Calculations on MoTi2Si6 in C222, #21 with LDA yield a density of states within about 0.2 eV of the Fermi level of 0.290 states/eV per atom.
Calculations on chalcopyrite GaLiSe2 with GGA-PBEsol yield a hole mass (harmonic mean over directions) of 0.431 m_e, a shear modulus (Hill average) of 16.41 GPa, a Young's modulus (Hill average) of 43.23 GPa, an elastic constant C11 of 54.57 GPa and an elastic constant C12 of 26.73 GPa.
With GGA-PBE, we obtain for Ga2In2AlP3As2 in Cm, #8 a mean electron mass of 0.06 m_e.
Calculations on the (110) surface of Au in Im-3m (6.9 Å film) with GGA-PBE yield a work function of 5.2 eV. Measurements on Au (fcc, Fm-3m) find a work function of 5.2 eV (single crystal, (110) face).
Calculations on the As_S defect in Zr2N2S in C2/m, #12 (under +2.4% of biaxial strain in the (11-20) plane, 1 in 7) with GGA-PBEsol yield a substitution energy of 2.8 eV.
Calculations on a 2D slab of GaIn2SeS3 in P3m1, #156 (1 layer) with rev-vdW-DF2 yield a density of states within about 0.2 eV of the Fermi level of 0.424 states/eV per atom.
Calculations on a neutral La vacancy (6-fold site) in La4Ti3O12 in R-3 (38-atom cell, from the pure elements) with GGA-PBE yield a defect formation energy of 12.2 eV.
Calculations on a neutral Na-on-Ag antisite (site 1 of 2) in Ag3Na5O4 in I4/mmm (24-atom cell, from the pure elements) with GGA-PBE yield a defect formation energy of -1.3 eV.
Calculations on the (010) surface of MoHfO5 in Cm, #8 (9.6 Å film) with GGA-PBEsol yield an ionization energy of 7.0 eV.
With GGA-PBE, we obtain for the neutral Vac_Ni defect in FeNi in R-3m, #166 (32-atom cell) a density of states within about 0.4 eV of the Fermi level of 1.014 states/eV per atom, a spin polarisation near the Fermi level of -51.70 %, a net spin moment of the cell of 51.08 μB and a largest spin moment on one atom of 2.623 μB.
Calculations on the (010) surface of Pd3Ir in P2_1/m, #11 (5.8 Å film) with LDA yield a surface energy of 2.7 J/m2.
With PET-OMat-S (machine-learned potential), we obtain for a neutral Si vacancy (site 4 of 6) in Si6Ge5Sn in P3m1 (36-atom cell, from the pure elements) a defect formation energy of 2.9 eV.
Calculations on the (11-20) surface of GaIn2N3 in P3m1, #156 (5.1 Å film) with GGA-PBE (remark: doubtful: it includes the strain energy of another functional's geometry) yield a surface energy of 1.4 J/m2.
Calculations on the Pb_Al defect in Al2ScAs3 in P-6m2, #187 (25% Pb) with GGA-PBEsol yield a density of states within about 0.4 eV of the Fermi level of 0.397 states/eV per atom.
With GGA-PBEsol, we obtain for SnCdRh2 in Fm-3m, #225 a volume of 16 Å³/atom.
Calculations on Hf2GeSiO8 in I-4, #82 with GGA-PBE yield a theoretical widest gap near the Fermi level of 4.401 eV and a theoretical gap between filled and empty levels of 4.401 eV.
Calculations on the (100) surface of In5P4As in Imm2, #44 (6.4 Å film) with MACE-MPA-0 (machine-learned potential) yield a surface energy of 0.5 J/m2.
With PET-OMat-S (machine-learned potential), we obtain for the (100) surface of PbSi2C3 in Imm2 (8.2 Å film) a surface energy of 1.9 J/m2.
With HSE06, we obtain for Fe3P in I-4, #82 a largest spin moment on one atom of 3.015 μB. Experimentally, it has an ordered moment of 1.84 μB (Fe3P type, for Fe, Fe(II) site, neutron diffraction).
Calculations on the (001) surface of Ni3Mg4 in C2/m, #12 (10.7 Å film) with PET-OMat-S (machine-learned potential) yield a surface energy of 0.8 J/m2.
Calculations on a 2D slab of Sb4SeSTe4 with HSE06 (remark: doubtful: it includes the strain energy of another functional's geometry) yield an energy of mixing from Sb2SeTe2 and Sb2STe2 as such sheets of -0.781 meV/atom.
Calculations on the (11-20) surface of Mg2ZnSTe2 in P3m1 (6.5 Å film) with HSE06@PBE yield a theoretical band gap of 2.8 eV.
With WC, we obtain for NbTaAgLiO6 in R3, #146 (remark: doubtful) a hole mass (harmonic mean over directions) of 1.884 m_e.
With GGA-PBE, we obtain for a (111) thin film of Fe (about 12 Å thick) a work function of 4.0 eV.